First-principles data

[r²SCAN with spin–orbit coupling] TaCoSi (Pnma), r2SCAN structure, axes b < a < c: ballistic conductance per unit area across the (111) plane = 0.144 ×10¹⁵ S/m²
[TASK] β-MgPd₃ (Pm3̄m) (remark: not checked against measurements): ballistic conductance per unit area across the (001) plane = 0.794 ×10¹⁵ S/m², ballistic conductance per unit area across the (110) plane = 0.840 ×10¹⁵ S/m², ballistic conductance per unit area across the (111) plane = 0.843 ×10¹⁵ S/m², ballistic conductance per area, mean over all planes = 0.828 ×10¹⁵ S/m²
[GGA-PBEsol] A15 V₃Sb (Pm3̄n), r2SCAN structure: ballistic conductance per unit area across the (001) plane = 0.271 ×10¹⁵ S/m², ballistic conductance per unit area across the (110) plane = 0.280 ×10¹⁵ S/m², ballistic conductance per unit area across the (111) plane = 0.288 ×10¹⁵ S/m²
[GGA-PBEsol] Zr5ZnSn3 (P63/mcm), r2SCAN structure: ballistic conductance per unit area across the (0001) plane = 0.521 ×10¹⁵ S/m², ballistic conductance per unit area across the (101̄0) plane = 0.221 ×10¹⁵ S/m², ballistic conductance per unit area across the (112̄0) plane = 0.225 ×10¹⁵ S/m², ballistic conductance per unit area across the (101̄1) plane = 0.447 ×10¹⁵ S/m²
[LAK] CaMg₂ (P6₃/mmc), r2SCAN structure: ballistic conductance per unit area across the (0001) plane = 0.404 ×10¹⁵ S/m², ballistic conductance per unit area across the (101̄0) plane = 0.400 ×10¹⁵ S/m², ballistic conductance per unit area across the (112̄0) plane = 0.421 ×10¹⁵ S/m², ballistic conductance per unit area across the (101̄1) plane = 0.421 ×10¹⁵ S/m²
[r²SCAN] MgCu2-type Al₂Sc, r2SCAN structure: ballistic conductance per unit area across the (001) plane = 0.528 ×10¹⁵ S/m², ballistic conductance per unit area across the (110) plane = 0.544 ×10¹⁵ S/m², ballistic conductance per unit area across the (111) plane = 0.545 ×10¹⁵ S/m²
[LAK] Li₂La₂Ge₃ (Cmcm), r2SCAN structure, axes a < c < b: ballistic conductance per unit area across the (111) plane = 0.110 ×10¹⁵ S/m²
[LAK] V₃GeC (Cmcm), r2SCAN structure, axes a < c < b: ballistic conductance per unit area across the (001) plane = 0.608 ×10¹⁵ S/m², ballistic conductance per unit area across the (100) plane = 0.352 ×10¹⁵ S/m², ballistic conductance per unit area across the (010) plane = 0.384 ×10¹⁵ S/m², ballistic conductance per unit area across the (110) plane = 0.356 ×10¹⁵ S/m², ballistic conductance per unit area across the (101) plane = 0.430 ×10¹⁵ S/m², ballistic conductance per unit area across the (011) plane = 0.581 ×10¹⁵ S/m²
[LAK] kotulskite (PdTe) (P6₃/mmc), r2SCAN structure: ballistic conductance per unit area across the (0001) plane = 0.887 ×10¹⁵ S/m², ballistic conductance per unit area across the (101̄0) plane = 0.581 ×10¹⁵ S/m², ballistic conductance per unit area across the (112̄0) plane = 0.606 ×10¹⁵ S/m², ballistic conductance per unit area across the (101̄1) plane = 0.658 ×10¹⁵ S/m²
[r²SCAN with spin–orbit coupling] LiSr₂Ge₃ (Pnnm), r2SCAN structure, axes c < a < b: ballistic conductance per unit area across the (111) plane = 0.234 ×10¹⁵ S/m²
[r²SCAN with spin–orbit coupling] Sr₂Pd₂Al (Fdd2), r2SCAN structure, axes c < a < b: ballistic conductance per unit area across the (001) plane = 0.195 ×10¹⁵ S/m², ballistic conductance per unit area across the (100) plane = 0.220 ×10¹⁵ S/m², ballistic conductance per unit area across the (010) plane = 0.303 ×10¹⁵ S/m², ballistic conductance per unit area across the (110) plane = 0.248 ×10¹⁵ S/m², ballistic conductance per unit area across the (101) plane = 0.208 ×10¹⁵ S/m², ballistic conductance per unit area across the (011) plane = 0.218 ×10¹⁵ S/m²
[r²SCAN] Ag₂BiO₃ (Pnna), r2SCAN structure, axes a < b < c (remark: its Fermi surface is small, so slight doping could change this greatly): ballistic conductance per unit area across the (001) plane = 0.0244 ×10¹⁵ S/m², ballistic conductance per unit area across the (100) plane = 0.0295 ×10¹⁵ S/m², ballistic conductance per unit area across the (010) plane = 0.0631 ×10¹⁵ S/m², ballistic conductance per unit area across the (110) plane = 0.0461 ×10¹⁵ S/m², ballistic conductance per unit area across the (101) plane = 0.0307 ×10¹⁵ S/m², ballistic conductance per unit area across the (011) plane = 0.0551 ×10¹⁵ S/m²
[HSE] C15 LaNi₂, r2SCAN structure: ballistic conductance per unit area across the (001) plane = 0.433 ×10¹⁵ S/m², ballistic conductance per unit area across the (110) plane = 0.480 ×10¹⁵ S/m², ballistic conductance per unit area across the (111) plane = 0.499 ×10¹⁵ S/m²
[LAK] hexagonal Li₂Ca, r2SCAN structure: ballistic conductance per unit area across the (0001) plane = 0.475 ×10¹⁵ S/m², ballistic conductance per unit area across the (101̄0) plane = 0.579 ×10¹⁵ S/m², ballistic conductance per unit area across the (112̄0) plane = 0.591 ×10¹⁵ S/m², ballistic conductance per unit area across the (101̄1) plane = 0.570 ×10¹⁵ S/m²
[RPBE] half-Heusler MgNiSb (F-43m) (remark: not checked against measurements): ballistic conductance per unit area across the (001) plane = 0.692 ×10¹⁵ S/m², ballistic conductance per unit area across the (110) plane = 0.675 ×10¹⁵ S/m², ballistic conductance per unit area across the (111) plane = 0.710 ×10¹⁵ S/m², ballistic conductance per area, mean over all planes = 0.693 ×10¹⁵ S/m²
[HSE] HfSb (P2₁3), r2SCAN structure: ballistic conductance per unit area across the (001) plane = 0.413 ×10¹⁵ S/m², ballistic conductance per unit area across the (110) plane = 0.410 ×10¹⁵ S/m², ballistic conductance per unit area across the (111) plane = 0.423 ×10¹⁵ S/m²
[LAK] L21 MgNi₂Sn, r2SCAN structure: ballistic conductance per unit area across the (001) plane = 0.892 ×10¹⁵ S/m², ballistic conductance per unit area across the (110) plane = 0.909 ×10¹⁵ S/m², ballistic conductance per unit area across the (111) plane = 0.934 ×10¹⁵ S/m²
[HSE] ZrRhP (Pnma), r2SCAN structure, axes b < a < c (remark: its Fermi surface is small, so slight doping could change this greatly; this method found a gap on its coarse mesh, which may be false): ballistic conductance per unit area across the (111) plane = 0.0306 ×10¹⁵ S/m²
[r²SCAN with spin–orbit coupling] YTe₃ (Cmcm), r2SCAN structure, axes a < c < b (remark: without dispersion, so weakly bound layers or chains may lie too far apart): ballistic conductance per unit area across the (001) plane = 0.478 ×10¹⁵ S/m², ballistic conductance per unit area across the (100) plane = 0.479 ×10¹⁵ S/m², ballistic conductance per unit area across the (010) plane = 0.0156 ×10¹⁵ S/m², ballistic conductance per unit area across the (110) plane = 0.472 ×10¹⁵ S/m², ballistic conductance per unit area across the (101) plane = 0.400 ×10¹⁵ S/m², ballistic conductance per unit area across the (011) plane = 0.472 ×10¹⁵ S/m²
[r²SCAN] oP10-CrB₄, r2SCAN structure, axes c < a < b: ballistic conductance per unit area across the (111) plane = 0.140 ×10¹⁵ S/m²
[HSE] Lu₂AlSi₂ (Immm), r2SCAN structure, axes a < b < c: ballistic conductance per unit area across the (111) plane = 0.500 ×10¹⁵ S/m²
[r²SCAN with spin–orbit coupling] NiBe (Pm-3m) (remark: not checked against measurements; the lattice has imaginary phonons at 295 K in one or more functionals): ballistic conductance per unit area across the (001) plane = 0.994 ×10¹⁵ S/m², ballistic conductance per unit area across the (110) plane = 0.962 ×10¹⁵ S/m², ballistic conductance per unit area across the (111) plane = 0.990 ×10¹⁵ S/m², ballistic conductance per area, mean over all planes = 0.980 ×10¹⁵ S/m²
[RPBE] Ti₂InC (P6₃/mmc) (remark: not checked against measurements): ballistic conductance per unit area across the (0001) plane = 0.144 ×10¹⁵ S/m², ballistic conductance per unit area across the (101̄0) plane = 0.448 ×10¹⁵ S/m², ballistic conductance per unit area across the (112̄0) plane = 0.420 ×10¹⁵ S/m², ballistic conductance per unit area across the (101̄1) plane = 0.442 ×10¹⁵ S/m², ballistic conductance per area, mean over all planes = 0.363 ×10¹⁵ S/m²
[GGA-PBEsol] Hf₂Pd₂In (P4/mbm) (remark: not checked against measurements; the lattice has imaginary phonons at 295 K in one or more functionals): ballistic conductance per unit area across the (001) plane = 0.718 ×10¹⁵ S/m², ballistic conductance per unit area across the (100) plane = 0.304 ×10¹⁵ S/m², ballistic conductance per unit area across the (110) plane = 0.279 ×10¹⁵ S/m², ballistic conductance per unit area across the (101) plane = 0.666 ×10¹⁵ S/m², ballistic conductance per unit area across the (111) plane = 0.627 ×10¹⁵ S/m², ballistic conductance per area, mean over all planes = 0.466 ×10¹⁵ S/m²
[HSE] YNi₂Si₂ (I4/mmm) (remark: not checked against measurements): ballistic conductance per unit area across the (001) plane = 0.831 ×10¹⁵ S/m², ballistic conductance per unit area across the (100) plane = 0.664 ×10¹⁵ S/m², ballistic conductance per unit area across the (110) plane = 0.635 ×10¹⁵ S/m², ballistic conductance per unit area across the (101) plane = 0.715 ×10¹⁵ S/m², ballistic conductance per unit area across the (111) plane = 0.665 ×10¹⁵ S/m², ballistic conductance per area, mean over all planes = 0.735 ×10¹⁵ S/m²
[r²SCAN with spin–orbit coupling] bcc Mg (remark: not checked against measurements; the lattice has imaginary phonons at 295 K in one or more functionals): ballistic conductance per unit area across the (001) plane = 0.799 ×10¹⁵ S/m², ballistic conductance per unit area across the (110) plane = 0.820 ×10¹⁵ S/m², ballistic conductance per unit area across the (111) plane = 0.830 ×10¹⁵ S/m², ballistic conductance per area, mean over all planes = 0.823 ×10¹⁵ S/m²
[r²SCAN] V₃CP (Cmcm), r2SCAN structure, axes a < c < b: ballistic conductance per unit area across the (111) plane = 0.692 ×10¹⁵ S/m²
[r²SCAN with spin–orbit coupling] eta-AuSn₄ (Ccce), r2SCAN structure, axes c < a < b: ballistic conductance per unit area across the (001) plane = 0.458 ×10¹⁵ S/m², ballistic conductance per unit area across the (100) plane = 0.507 ×10¹⁵ S/m², ballistic conductance per unit area across the (010) plane = 0.462 ×10¹⁵ S/m², ballistic conductance per unit area across the (110) plane = 0.508 ×10¹⁵ S/m², ballistic conductance per unit area across the (101) plane = 0.483 ×10¹⁵ S/m², ballistic conductance per unit area across the (011) plane = 0.467 ×10¹⁵ S/m²
[LAK] β-TiCu₃, r2SCAN structure, axes a < c < b: ballistic conductance per unit area across the (001) plane = 0.461 ×10¹⁵ S/m², ballistic conductance per unit area across the (100) plane = 0.527 ×10¹⁵ S/m², ballistic conductance per unit area across the (010) plane = 0.809 ×10¹⁵ S/m², ballistic conductance per unit area across the (110) plane = 0.630 ×10¹⁵ S/m², ballistic conductance per unit area across the (101) plane = 0.520 ×10¹⁵ S/m², ballistic conductance per unit area across the (011) plane = 0.641 ×10¹⁵ S/m²
[HSE] PbNbS₂ (P6₃/mmc), r2SCAN structure: ballistic conductance per unit area across the (0001) plane = 0.135 ×10¹⁵ S/m², ballistic conductance per unit area across the (101̄0) plane = 0.375 ×10¹⁵ S/m², ballistic conductance per unit area across the (112̄0) plane = 0.356 ×10¹⁵ S/m², ballistic conductance per unit area across the (101̄1) plane = 0.377 ×10¹⁵ S/m²
[HSE] CsCl-type RuSi, r2SCAN structure: ballistic conductance per unit area across the (001) plane = 0.435 ×10¹⁵ S/m², ballistic conductance per unit area across the (110) plane = 0.436 ×10¹⁵ S/m², ballistic conductance per unit area across the (111) plane = 0.440 ×10¹⁵ S/m²
[RPBE] LuRu (Pm3̄m) (remark: not checked against measurements): ballistic conductance per unit area across the (001) plane = 0.992 ×10¹⁵ S/m², ballistic conductance per unit area across the (110) plane = 1.10 ×10¹⁵ S/m², ballistic conductance per unit area across the (111) plane = 1.13 ×10¹⁵ S/m², ballistic conductance per area, mean over all planes = 1.08 ×10¹⁵ S/m²